DFT results

monoclinic HfO$_2$(001) fluorinated with 7.6 bridging F per nm², then with O replaced by 2 F at a density of 0.9 per nm², recoil ejection of HfF from the surface, Hf at z$_{top}$ − 2.23 Å (z$_{top}$ = highest atom), HfF kicked as one unit along the outward normal with its shared ligands, bonded to the surface via 5 Hf-O, 1 Hf-F and 1 F-Hf, A = 1.06 nm², T = 0 K
functional: r²SCAN+rVV10 on r²SCAN geometries
remark: not checked against measurements
frozen-geometry removal energy E$_{rem}$ of neutral HfF: 22.20 eV